Computed values

orthorhombic TiHfSr2O6 in No. 38; MACE-MPA-0 (machine-learned potential); VRH shear modulus G: 78.70 GPa; Hill-averaged Young's modulus: 197.5 GPa; ν_VRH: 0.255; longitudinal sound speed in the polycrystalline material: 6.236 km/s; isotropic aggregate VS: 3.577 km/s; θD from elastic constants: 497.6 K
rhombohedral CSi11 in No. 146; GFN1-xTB (tight binding); VRH shear modulus G: 50.55 GPa; Hill-averaged Young's modulus: 128.8 GPa; elastic stiffness constant C11: 170.2 GPa; elastic stiffness constant C12: 61.48 GPa; elastic stiffness constant C13: 49.55 GPa
tetragonal NiCo2Ru in No. 123; MACE-MPA-0 (machine-learned potential); VRH shear modulus G: 116.6 GPa; Hill-averaged Young's modulus: 298.0 GPa; elastic stiffness constant C11: 341.7 GPa; elastic stiffness constant C12: 163.9 GPa; elastic stiffness constant C13: 167.3 GPa; elastic stiffness constant C33: 334.5 GPa
hexagonal AlBNAs in No. 187; PBE+D3(BJ); VRH shear modulus G: 46.05 GPa; Hill-averaged Young's modulus: 116.0 GPa; elastic stiffness constant C11: 400.5 GPa; elastic stiffness constant C12: 144.2 GPa; elastic stiffness constant C13: 5.24 GPa
tetragonal Ge2SnTiO6 in No. 123; SevenNet-l3i5 (machine-learned potential); VRH shear modulus G: 69.89 GPa; Hill-averaged Young's modulus: 186.3 GPa; elastic stiffness constant C11: 285.4 GPa; elastic stiffness constant C12: 165.3 GPa; elastic stiffness constant C13: 117.9 GPa; elastic stiffness constant C33: 298.9 GPa
tetragonal Pb2SeTe in No. 123, at 1.5 GPa; PBEsol; VRH shear modulus G: 29.43 GPa; Hill-averaged Young's modulus: 74.94 GPa; elastic stiffness constant C11: 93.70 GPa; elastic stiffness constant C12: 63.21 GPa; elastic stiffness constant C13: 8.34 GPa; elastic stiffness constant C33: 148.5 GPa
Cd4PTe2Br in Pmm2; PW91; VRH shear modulus G: 9.39 GPa; Hill-averaged Young's modulus: 25.48 GPa
trigonal HgCdSe2 in No. 156; SevenNet-0 (machine-learned potential); VRH shear modulus G: 10.54 GPa; Hill-averaged Young's modulus: 29.21 GPa; elastic stiffness constant C11: 57.71 GPa; elastic stiffness constant C12: 38.46 GPa; elastic stiffness constant C13: 32.24 GPa; elastic stiffness constant C33: 62.96 GPa
tetragonal Ni3Co3Fe2 in No. 99; PET-OMat-S (machine-learned potential); VRH shear modulus G: 86.24 GPa; Hill-averaged Young's modulus: 221.6 GPa; elastic stiffness constant C11: 230.4 GPa; elastic stiffness constant C12: 145.8 GPa; elastic stiffness constant C13: 138.5 GPa; elastic stiffness constant C33: 236.8 GPa
trigonal AlGa2Sb3 in No. 156; LDA; VRH shear modulus G: 32.48 GPa; Hill-averaged Young's modulus: 82.00 GPa; elastic stiffness constant C11: 106.8 GPa; elastic stiffness constant C12: 36.74 GPa; elastic stiffness constant C13: 29.40 GPa
Cd2TiGeO6 in R3; MACE-MPA-0 (machine-learned potential); VRH shear modulus G: 46.25 GPa; Hill-averaged Young's modulus: 125.3 GPa; elastic stiffness constant C11: 264.4 GPa; elastic stiffness constant C12: 130.2 GPa; elastic stiffness constant C13: 82.56 GPa; elastic stiffness constant C33: 200.9 GPa
Mg3ZnSe4 in P4/mmm; LDA; VRH shear modulus G: 47.30 GPa; Hill-averaged Young's modulus: 116.8 GPa; elastic stiffness constant C11: 136.8 GPa; elastic stiffness constant C12: 42.51 GPa; elastic stiffness constant C13: 40.89 GPa
rhombohedral RhLiO2 in No. 166, on the lattice of LiCoO2; MACE-MPA-0 (machine-learned potential); VRH shear modulus G: 69.67 GPa; Hill-averaged Young's modulus: 190.5 GPa; elastic stiffness constant C11: 312.5 GPa; elastic stiffness constant C12: 183.9 GPa; elastic stiffness constant C13: 209.5 GPa; elastic stiffness constant C33: 327.8 GPa
AlP in F-43m, on the lattice of AlAs; PBEsol; VRH shear modulus G: 43.79 GPa; Hill-averaged Young's modulus: 102.9 GPa; elastic stiffness constant C11: 95.86 GPa; elastic stiffness constant C12: 31.16 GPa; elastic stiffness constant C44: 53.64 GPa
monoclinic CoNi3SiPb3 in No. 6; MACE-MPA-0 (machine-learned potential) (remark: doubtful: it relaxed to a cell whose proportions differ from the given one's by over 8%); VRH shear modulus G: 16.54 GPa; Hill-averaged Young's modulus: 46.26 GPa; ν_VRH: 0.398; longitudinal sound speed in the polycrystalline material: 3.097 km/s; isotropic aggregate VS: 1.273 km/s; θD from elastic constants: 163.7 K
trigonal Bi5PSe3Te3 in No. 156; GFN1-xTB (tight binding); VRH shear modulus G: 18.78 GPa; Hill-averaged Young's modulus: 51.78 GPa; elastic stiffness constant C11: 97.54 GPa; elastic stiffness constant C12: 51.54 GPa; elastic stiffness constant C13: 61.93 GPa; elastic stiffness constant C33: 91.98 GPa